Crystal, Space group, Method, Bulk modulus [GPa]
hexagonal In2MnCa2As2Te2, P6_3/mmc, r²SCAN+rVV10, 52
hexagonal Mo2Ta7CsN10, P-6m2, r²SCAN+rVV10, 295
rhombohedral NiBO3, R-3, r²SCAN+U, 174
tetragonal Hf2Ge2SbTe, P4mm, r2SCAN meta-GGA, 102